First-principles data

DFT (PBE) gives Cr2SiO4 (space group Fddd) (remark: in its own antiferromagnetic order) a magnetic moment of 0.00 Bohr magnetons per atom. PBE0 gives cubic CsCaCl3 a lattice parameter along the a axis of 5.439 Å. In the lab, it shows a = 5.396 Å (perovskite). r²SCANh gives C14 Laves phase NbFe2 (space group P63/mmc, no. 194) a magnetic moment of 1.58 Bohr magnetons per atom. r²SCAN0 predicts that BaPd(IO3)4 (space group P1, no. 1) has an E_form of -0.66 eV/atom.